Calculated properties

r²SCAN run on perovskite RbMnF3 finished: calculated minimum direct band gap = 3.83 eV